First-principles data

At the PBE level, the (010) surface of KScBr4 (Cmmm) (21.2 Å film) shows an electron affinity of 4.4 eV. At the TPSS level, Hf2NbSi4Ti (No. 47) shows a density of states within about 0.4 eV of the Fermi level of 0.511 states/eV per atom. According to HSE06, Ge5STe4(010) surface (No. 8) (8.1 Å film) (remark: doubtful) has a theoretical smallest direct gap of 1.099 eV. At the r2SCAN level, a neutral Al monovacancy (VAl) (next to 6 Al and 4 Ir) in Al4Ir2MoRu2 (No. 156) (36-atom cell) (remark: doubtful: a label or description may not fit the structure that was computed) shows a density of states within about 0.4 eV of the Fermi level of 0.619 states/eV per atom. According to MACE-MPA-0 (machine-learned potential), a neutral W monovacancy (VW) in MoTe4W (No. 187) (24-atom cell, from the pure elements) (remark: doubtful: it includes the strain energy of another functional's geometry) has a defect formation energy of 1.5 eV. At the PBEsol level, Sn3GeTe4 (R3m) shows a volume of 30 Å³/atom. At the LDA level, Ca3GeN (Pm-3m) shows a Poisson's ratio (Hill average) of 0.228, a longitudinal speed of sound in a polycrystal of 6.140 km/s, a transverse speed of sound in a polycrystal of 3.644 km/s and an elastic Debye temperature of 437.8 K. At the vdW-DF level, a neutral Mo-on-Se antisite (next to 3 Mo) in WMo2S4Se2 (P3m1) (36-atom cell, from the pure elements) (remark: doubtful: it includes the strain energy of another functional's geometry) shows a defect formation energy of 3.8 eV. At the PBEsol level, AsNbSi(100) surface (No. 129) (8.7 Å film) shows a work function of 4.6 eV. According to PBEsol, a thin film exposing the (001) face of titanium monosilicide (about 10 Å thick) has a density of states within about 0.2 eV of the Fermi level of 0.859 states/eV per atom. According to PBE+D3(BJ), MoSeTe (No. 51) has a lattice constant a of 13.33 Å, a lattice constant b of 3.390 Å, a lattice constant c of 5.848 Å, a density of 7.605 g/cm³, a mean distance to the nearest neighbour of 2.589 Å and a mean spacing of the layers of 6.663 Å. According to LDA, a neutral I monovacancy (VI) in a sheet of magnesium iodide (36-atom cell, I-rich) (remark: doubtful: it includes the strain energy of another functional's geometry) has a defect formation energy of 3.8 eV. At the MACE-MPA-0 (machine-learned potential) level, GeS3Sc2Te (No. 44) shows a volume of 23 Å³/atom. According to r2SCAN+D3(BJ)-ATM, a Ca-for-Y substitution (CaY) in AgMgY (No. 157) (1 in 9) (remark: doubtful: it includes the strain energy of another functional's geometry) has a substitution energy of 0.2 eV. According to PBEsol, the (111) surface of K2S (Fm-3m) (4.2 Å film) has an ionization energy of 3.2 eV. At the r2SCAN+D3(BJ) level, magnesium germanium nitride(11-20) surface (No. 156) (4.9 Å film) shows an electron affinity of 4.2 eV. At the PBE+D3(BJ) level, a neutral Ge-on-Sn antisite in SnGeSe4 (P2/m) (under +1.5% of biaxial strain in the (100) plane ({0001} on the underlying hexagonal axes), 24-atom cell, from the pure elements) shows a defect formation energy of 0.7 eV. According to WC, the (11-20) surface of InGaBi2 (R-3m) (4.3 Å film) has a work function of 4.3 eV. At the WC level, AlN2Sc (No. 123) shows a volume of 10 Å³/atom. At the PET-OMAD-S (machine-learned potential) level, Mo2TaW2(010) surface (No. 42) (6.8 Å film) shows a surface energy of 3.2 J/m2. According to r2SCAN, a P-for-O substitution (PO) in rock-salt cadmium oxide (1 in 16) (remark: doubtful: the moment doesn't fit the electron count, so bands are partly filled on this k-mesh) has a theoretical gap between filled and empty levels of 0.000 eV. At the PBEsol level, Al2Ge21Si13Sn6 (No. 1) (far pair) shows an interaction energy of the pair (negative for attraction) of 0.243 eV. According to PBEsol, As2Ga3P(100) surface (No. 44) (7.9 Å film) has an ionization energy of 5.1 eV. According to PBE+D3(BJ), a sheet of As2O3 (P21/c) (2 layers) has a cleavage energy of 0.3 J/m2.